Formula & Space group & System & Functional & Remark & Formation energy E_f [eV] \\
\hline
lithium titanium oxide LiTi3O6 & R3 & neutral Ti vacancy (V_Ti) (site 1 of 3), 40-atom cell, from the pure elements & mBEEF & doubtful: it includes the strain energy of another functional's geometry & 2.9 \\
Zr4O & Pm-3m & neutral Zr vacancy (14-fold site), 40-atom cell, O-rich & optB86b-vdW & doubtful: it includes the strain energy of another functional's geometry & 1.0 \\
Sr4GeTeI2 & P2/m & neutral I vacancy (V_I) (site 1 of 2), 32-atom cell, from the pure elements & GGA-PBEsol & - & 3.6 \\
barium bismuth telluride Ba8Bi5Te & I-4 & neutral interstitial C (C_i), 28-atom cell, from the pure elements & SevenNet-l3i5 (machine-learned potential) & - & 3.7 \\
CaAu2Ge2 & I4/mmm & neutral H interstitial, 25-atom cell, from the pure elements & HSE & doubtful: it includes the strain energy of another functional's geometry & 0.8 \\
GeSi5C5Sn & P2 & neutral Si vacancy (V_Si) (site 2 of 3), 24-atom cell, from the pure elements & r²SCAN & - & 2.3 \\
ordered Mg0.25Zn0.75S0.25Se0.75 & Cm & neutral Mg-on-Zn antisite (Mg_Zn) (site 1 of 3), 32-atom cell, from the pure elements & HSE & doubtful: it includes the strain energy of another functional's geometry & -1.0 \\
Sc-Ru-Au compound Sc3Ru2Au & P4/mmm & neutral Au-on-Ru antisite (Au_Ru), 24-atom cell, from the pure elements & MS-PBEl & doubtful: it includes the strain energy of another functional's geometry & -0.5 \\
titanium tin telluride Ti4SnTe8 & R-3m & neutral interstitial N (N_i), 26-atom cell, from the pure elements & vdW-DF2 & doubtful: it includes the strain energy of another functional's geometry & -0.8 \\
Hf2Se3Te & Pm & neutral O interstitial, 24-atom cell, from the pure elements & r2SCAN+D3(BJ) & doubtful & -2.1 \\
HfPt6Cu & P4/mmm & neutral Cu vacancy, 32-atom cell, from the pure elements & PET-OMAD-S (machine-learned potential) & - & 1.1 \\
Ca2RhPd3Ge4 & P-4m2 & neutral Pd vacancy (4-fold site), 40-atom cell, from the pure elements & MS2 & doubtful: it includes the strain energy of another functional's geometry & 2.0 \\